Calculations on Pd2AuIn (I4/mmm) with PBEsol yield an intrinsic resistivity at 300 K of 5.2 micro-ohm cm.